Calculated properties

bare cubic TaN(100), distorted, surface Ta atom (bonded to 5 N, and to O of the adsorbate; 0.6 Å below the adsorbate-free surface's top heavy atom; one of 4 alike) beside intact adsorbed dicobalt hexacarbonyl tert-butylacetylene, coverage 0.65 per nm² by r2SCAN ΔSCF on r2SCAN+rVV10 geometries (remark: its lab check passed, but had no case like this; the thin slab distorts; the surface is metastable, as it has a lower form; a lower magnetic state wasn't used; partly dissociated, with a bond stretched by over 18%; the slab is probably too thin, so it may be 0.4 eV off; its calibration, in a metal, may not carry over) -> Ta 4f7/2 core-level binding energy (CLBE, Fermi-level reference, aligned to one measured peak) 24.07 eV
pristine Ta(110), surface Ta atom (bonded to 10 Ta, and to 2 Cl of the adsorbate; 0.1 Å above the adsorbate-free surface's top heavy atom) beside reacted Si2Cl6 (split into ClSi (on Ta), 5 × Cl (on Ta) and Si (on Ta)), surface coverage 0.81 nm⁻² by RPBE ΔSCF on r2SCAN+rVV10 geometries (remark: its lab check passed, but had no case like this; other products may be lower) -> Ta 4f7/2 core-level binding energy (CLBE, Fermi-level reference, aligned to one measured peak) 22.16 eV, ΔEB(Ta 4f7/2) relative to the substrate line 0.59 eV
bare β-Si3N4(0001), Ta atom (bonded to 5 Cl, and to N of the surface) of intact adsorbed TaCl5, coverage 0.67 per nm² by r2SCAN ΔSCF on r2SCAN+rVV10 geometries (remark: its lab check passed, but had no case like this; the surface is metastable, as it has a lower form; partly dissociated, with a bond stretched by over 18%; its calibration, in a metal, may not carry over; less sure, as electrons probably drifted into a level that the hole pulls down; less sure for a transition metal in a compound) -> Ta 4f7/2 binding energy (referenced to the vacuum level of the adsorbate-free surface, calibrated to one measured line) 32.26 eV